DFT results

SrAu2Sn2 in P21/m, (010) surface, 4.6 Å film by HSEsol => density of states within about 0.2 eV of the Fermi energy 0.361 states/eV per atom
HoMn2Si2 in I4/mmm by DFT (r2SCAN) => density of states within about 0.2 eV of the Fermi energy 0.633 states/eV per atom, near-E_F spin polarization -37.90 %, maximum spin magnetic moment on a single atom 3.804 μ_B
NbMnCoGa in F4̄3m by DFT (LDA) => density of states within about 0.2 eV of the Fermi energy 0.311 states/eV per atom, mean magnitude of the group velocity on the Fermi surface 1.787 10⁵ m/s
IrPtSi in F4̄3m, (110) slab, 8.0 Å film by vdW-DF => density of states within about 0.2 eV of the Fermi energy 0.519 states/eV per atom
Rb2RuCl4Br2 in I4/mmm by DFT (LDA) => density of states within about 0.2 eV of the Fermi energy 0.656 states/eV per atom, near-E_F spin polarization -99.14 %, maximum spin magnetic moment on a single atom 1.330 μ_B
CoSn, (101̄0)-cut slab, about 10 Å thick by PBEsol+SOC => density of states within about 0.2 eV of the Fermi energy 1.108 states/eV per atom
Zr₂TaRh in P4/mmm, (110) slab, 4.6 Å film by r2SCAN+rVV10 => density of states within about 0.2 eV of the Fermi energy 1.013 states/eV per atom
Y₂AuSi₂ in P4/mbm by sX-LDA => density of states within about 0.2 eV of the Fermi energy 0.446 states/eV per atom
Y₂ScCu₃ in P4/mmm, (110) slab, 9.5 Å film by r2SCAN+D3(BJ)-ATM => density of states within about 0.2 eV of the Fermi energy 0.859 states/eV per atom
CaAg₂Sn in Pmmn by LDA (VWN) => density of states within about 0.2 eV of the Fermi energy 0.251 states/eV per atom
Sc2CuGe2 in C2/m, (010) surface, 8.1 Å film by hybrid DFT (HSE06) => density of states within about 0.2 eV of the Fermi energy 0.514 states/eV per atom
Pd₆BBi₂ in Fm3̄m, (111) slab, 4.8 Å film by vdW-DF (remark: doubtful) => density of states within about 0.2 eV of the Fermi energy 0.634 states/eV per atom
Au₂Sn₃ in P6₃/mmc, (0001) slab, 6.6 Å film by r2SCAN+rVV10 => density of states within about 0.2 eV of the Fermi energy 0.513 states/eV per atom
MnNi₅ in Cmmm, (100) slab, 7.0 Å film by vdW-DF-cx => density of states within about 0.2 eV of the Fermi energy 1.575 states/eV per atom, maximum spin magnetic moment on a single atom 3.878 μ_B
TiMnRh₂ in P4/mmm by DFT (LDA) => density of states within about 0.2 eV of the Fermi energy 0.438 states/eV per atom, mean magnitude of the group velocity on the Fermi surface 2.786 10⁵ m/s, near-E_F spin polarization 5.10 %, maximum spin magnetic moment on a single atom 3.672 μ_B
PuOBr in P4/nmm by DFT (r2SCAN) (remark: doubtful) => density of states within about 0.2 eV of the Fermi energy 0.723 states/eV per atom, near-E_F spin polarization 100 %